DFT results

crystal  symmetry  case  functional  remark  result
monoclinic SrAu$_8$Ag$_3$  Cm  Zn atom occupying an Ag lattice site (Zn$_\text{Ag}$) (next to 3 Ag, 12 Au and 1 Sr), 1-in-9 replacement  optPBE-vdW  doubtful: it includes the strain energy of another functional's geometry  substitution energy E$_{sub}$ 0.11 eV
post-perovskite NaZnF$_3$  -  neutral interstitial H atom (H$_\text{i}$), 30-atom simulation cell  r2SCAN meta-GGA  -  maximum change in position of a host atom 0.389 Å
orthorhombic LiMgInO$_3$  Imm2  Cl atom occupying an O lattice site (Cl$_\text{O}$) (site 3 of 3), 1-in-15 replacement  HSE06 hybrid DFT  -  theoretical maximum bandgap in the neighbourhood of the Fermi energy 3.538 eV; theoretical HOMO-LUMO energy gap ΔE$_{HL}$ 0.000 eV
rhombohedral Al$_7$NAs$_6$  R3  -  HSE06 hybrid DFT  -  theoretical maximum bandgap in the neighbourhood of the Fermi energy 2.056 eV; theoretical HOMO-LUMO energy gap ΔE$_{HL}$ 2.056 eV